DFT results

hexagonal MoSnTe4 (P-6m2) (using the TiMoTe4 cell parameters) was studied in hybrid DFT (HSE06), where its theoretical energy band gap equals 0.00 eV. Within hybrid DFT (HSE06), La4N2Te3 (C2/c) is found to have a theoretical energy band gap of 1.79 eV. Within DFT (r2SCAN), tetragonal NbZrSb (I4/mmm) (-1% (100) biaxial strain) is found to have a volume of 21.1 Å3/atom. Cd2I3Cl3 (C2) (+1% biaxial strain in the (001) plane) was studied in hybrid DFT (HSE06), where its theoretical direct gap Eg,dir equals 3.551 eV. Within hybrid DFT (HSE06), rhombohedral Bi2YLa (R-3m) (-1% (10-10) biaxial strain) is found to have a volume of 33.5 Å3/atom. Within SG4, Pt6AgSb (Fm-3m) is found to have an E_f of -0.13 eV/atom. Within DFT (PBEsol), orthorhombic NiMoZrSi3 (Amm2) is found to have a compression modulus of 162 GPa. Within r2SCAN+D3(BJ)-ATM+SOC, orthorhombic ZnSrBaGe (Amm2) is found to have a N(E) within ~0.2 eV of EF of 0.569 states/eV per atom and an average vF of 2.126 10⁵ m/s. Within hybrid DFT (HSE06), monoclinic Sn3Si5GeC3 (Cm) (+3% (001) biaxial strain) is found to have an E_strained − E_unstrained of 24.92 meV per atom and an average of the two in-plane principal stresses (tension taken as positive) of 6.947 GPa. Within PET-OMat-S (machine-learned potential), cubic TaAg3Te4 (P-43m) is found to have a compression modulus of 17 GPa. K2TlBiI4Br2 (P1) was studied in DFT (PBEsol), where its hole effective mass (harmonic mean over directions) equals 0.374 mₑ, its G_VRH equals 3.81 GPa, its Hill-averaged Young's modulus equals 10.43 GPa, its ν_VRH equals 0.368 and its longitudinal acoustic velocity (polycrystalline average) equals 2.021 km/s. Within DFT (r2SCAN), monoclinic InAgAu4 (C2/m) (+0.8% [001] uniaxial strain) is found to have a N(E) within ~0.2 eV of EF of 0.296 states/eV per atom, an E_strained − E_unstrained of 0.265 meV per atom and an axial stress under uniaxial loading (tensile positive) of 0.359 GPa. tetragonal AgPt2Ta (I4/mmm) (using the HfPt2Ag cell parameters) was studied in HSEsol, where its minimum optical phonon frequency ω_min at the Γ point (imaginary modes negative) equals 101.3 cm⁻¹. Within DFT-LDA, hexagonal NbTa5N6 (P-6) (remark: doubtful) is found to have a N(E) within ~0.4 eV of EF of 0.114 states/eV per atom. Within r2SCAN-L, orthorhombic Hf2ScN2 (Immm) (using the ScTi2N2 cell parameters) is found to have a N(E) within ~0.2 eV of EF of 0.517 states/eV per atom. Hf2TiMnAl3 (P6mm) was studied in DFT (PBEsol), where its volume equals 16.3 Å3/atom. CuHg2GaTe4 (I-42m) was studied in TASK, where its average electron effective mass equals 0.04 mₑ. Within DFT (PBEsol), AlB2N3 (P3m1) (at 3 GPa) is found to have a volume of 7.3 Å3/atom. monoclinic CdCu2SiS3Se (Cm) was studied in DFT (PBEsol), where its hole effective mass (harmonic mean over directions) equals 0.412 mₑ, its G_VRH equals 29.36 GPa, its Hill-averaged Young's modulus equals 78.62 GPa, its ν_VRH equals 0.339 and its longitudinal acoustic velocity (polycrystalline average) equals 5.043 km/s. monoclinic GaTl3Sr2P4 (Cm) was studied in hybrid DFT (HSE06), where its excess enthalpy over a mechanical mixture of R-3m SrGa2P2 and R-3m SrTl2P2 equals 9.293 meV per atom. LaPdCuZn (R3m) (-3.6% biaxial strain in the (11-20) plane, other dimensions held) was studied in r2SCAN+D3(BJ)-ATM+SOC, where its N(E) within ~0.2 eV of EF equals 0.524 states/eV per atom, its average vF equals 5.249 10⁵ m/s, its E_strained − E_unstrained equals 31.72 meV per atom and its average of the two in-plane principal stresses (tension taken as positive) equals -7.847 GPa. cubic Y2SrO4 (Fd-3m) was studied in hybrid DFT (HSE06), where its E_f equals -3.46 eV/atom. Within MS1, monoclinic LaSr2NaSe4 (P2/m) (-0.5% (001) biaxial strain) is found to have an E_strained − E_unstrained of 0.475 meV per atom and an average of the two in-plane principal stresses (tension taken as positive) of -0.389 GPa. Within MACE-MPA-0 (machine-learned potential), tetragonal ZnPd6Mo (P4/mmm) is found to have an E_f of -0.23 eV/atom. YScIn2N4 (Pmm2) (-1% uniaxial strain along [001]) was studied in hybrid DFT (HSE06), where its theoretical direct gap Eg,dir equals 2.748 eV. LuScZnIn (I4/mmm) was studied in hybrid DFT (HSE06), where its N(E) within ~0.2 eV of EF equals 0.513 states/eV per atom. orthorhombic Cu2AgRu (Pmm2) was studied in DFT (r2SCAN), where its electron-phonon mass enhancement parameter λ equals 0.394 and its electron MFP at 300 K equals 8.821 nm. SnSi3O8 (P-4) was studied in hybrid DFT (HSE06), where its volume equals 16.6 Å3/atom. WRu2Ni (P4/mmm) (+1% uniaxial strain along [001]) was studied in DFT (r2SCAN), where its N(E) within ~0.2 eV of EF equals 0.531 states/eV per atom, its average vF equals 4.968 10⁵ m/s, its E_strained − E_unstrained equals 0.999 meV per atom and its axial stress under uniaxial loading (tensile positive) equals 2.382 GPa. trigonal SrBa2As2 (P-3m1) was studied in MACE-MPA-0 (machine-learned potential), where its volume equals 37.1 Å3/atom. rhombohedral Bi2BeCs4 (R-3m) was studied in WC, where its E_f equals -0.31 eV/atom. Within DFT (PBEsol), ZrRhPtIn (I-4m2) is found to have a compression modulus of 186 GPa.